At the HSE level, the Sr_Hf-W_Hf associate in m-hafnium oxide (charge +1, spin 1/2, about C1 symmetry, nucleus: Hf with 7 O at 1.97 to 2.56 Å, 2.08 Å from the atom with the most spin) (remark: this charge is never the stable one; the isotropic part lacks core polarization) shows an isotropic component of the ¹⁷⁷Hf hyperfine tensor of -25.9 MHz and an axial part (A∥ − A_iso)/2 of the ¹⁷⁷Hf hyperfine tensor of -0.90 MHz.